Task: estimate the rev-vdW-DF2 result for the band of the torsion of OH bonded to Si (one mode per cell) at the reacting site after the step O-Ru(C5H5)* + H2O → O-Ru(OH)* + CpH (earlier: RuCp2 binds at O-H and loses Cp as CpH) on alpha-cristobalite SiO2 (101) surface carrying 4.9 × 10¹⁴ single silanols/cm² (slab model with a cell area of 1.6 nm²) (remark: not checked against measurements; the product may have lower forms).
Answer: integrated IR absorption intensity per cell, polarised along the surface normal 1.9 km/mol